zincblende GaBi; r2SCAN+rVV10; band centre from the Fermi level (filled shells, Bi 6p): -2.98 eV
La2PmCuS5 in Cmc21; HSE06 hybrid DFT (remark: 4f levels left out); calculated band gap: 0.5 eV